DFT results

crystal & symmetry & case & method & remark & total spin moment ms of the cell [μB] & largest local magnetic moment (spin contribution) [μB] \\
\hline
Al4PAs2Sb & Pmm2 & substitutional selenium impurity at the phosphorus site, 1 in every 4 substituted & rSCAN & doubtful & 0.259 & 0.006 \\